Simulation summary

crystal & system & theory & remark & result \\
\hline
single-silanol α-cristobalite SiO2(101) (4.9 nm⁻²) dosed with 4.9 nm⁻² HCl & one impact of a neutral 25 eV Ar atom, incident along the normal, on a line that passes 1.69 Å from H 0.7 Å above the top and 1.79 Å from O at the top, slab at 0 K, depths below the host's highest atom, negative above it & r²SCAN molecular dynamics & one trajectory, not a mean & projectile depth after 36.9 fs -0.95 angstrom; projectile depth after 43.1 fs -0.33 angstrom; projectile depth after 66.5 fs 1.59 angstrom; projectile depth after 147.5 fs 0.07 angstrom; projectile depth after 210.5 fs -2.00 angstrom; projectile depth after 277.7 fs -4.32 angstrom \\
hydrogen-terminated silicon (111) surface with one H on each topmost atom & one impact of a neutral 25 eV Ar atom, incident along the normal, on a line that passes 1.72 Å from H 1.5 Å above the top and 1.72 Å from Si at the top, slab at 0 K, depths below the host's highest atom, negative above it & r²SCAN molecular dynamics & one trajectory, not a mean & projectile depth after 1.2 fs -3.92 angstrom; projectile depth after 7.1 fs -3.27 angstrom; projectile depth after 13 fs -2.62 angstrom; projectile depth after 19 fs -1.98 angstrom; projectile depth after 25.1 fs -1.34 angstrom; projectile depth after 31.4 fs -0.73 angstrom \\